DFT results

At the DFT (PBEsol) level, tetragonal BiMgBaF in P4/nmm ((001) in-plane biaxial strain of -2%) (remark: doubtful) shows a static dielectric constant of 16.